DFT results

A (0 0 1) slab of triclinic Hg2OCl2 (P-1, #2) was studied in band alignment in G0W0 (on r2SCAN's bands), where its ionization energy (G0W0) equals 8.72 eV and its electron affinity χ at the G_0W_0 level equals 5.55 eV. Within r2SCAN, tetragonal Tc9Al8Ge10 (I4mm, #107) is found to have a bulk modulus B_0 of 189 GPa. Ba4Ti2O7(O2) (Pmma) was studied in r2SCAN+rVV10, where its computed band gap equals 2.42 eV. Within r2SCAN+U, cubic WO3 (I23, #197) is found to have a shear modulus G of 30 GPa and an elastic modulus of 73 GPa. A (1 1 0) slab of cubic Rh2ZnAl (Fm-3m, #225) was studied in r2SCAN, where its r2SCAN molecular adsorption energy of H2O equals -0.40 eV. Within HSE06, TaMoTeF15 (P-3) is found to have a computed band gap of 4.24 eV. Within r2SCAN, a (10-14) slab of rhombohedral YHfN2 (R-3m, #166) is found to have a surface energy γ of 1.41 J/m^2. monoclinic Cs3K2Ti8O18 (Pm, #6) was studied in r2SCAN, where its formation energy per atom equals -2.99 eV atom⁻¹.